formula & space group & case & method & remark & result \\
\hline
TaNbO5 & Pmn21 & -3% biaxial strain in the (001) plane & DFT-LDA & - & longest Nb–neighbour distance in the first coordination sphere 2.281 angstrom; out-of-plane strain ε⊥ for the (001) orientation 2.584 % \\
SnGeS₂Te₂ & Pm & - & PBE+D3 & doubtful: this method may have relaxed the cell to another structure than the given one & electronic density of states near the Fermi level (within about 0.2 eV) 0.252 states/eV per atom \\
Cu₂H₂OS & Pm & -1.6% biaxial strain in the (001) plane & MACE-MPA-0 (machine-learned potential) & - & strain-induced change in total energy 0.933 meV per atom; mean biaxial stress (tension positive) -0.781 GPa \\
CsRbSCl6 & P42/mmc & - & WC & - & me* 0.59 m0 \\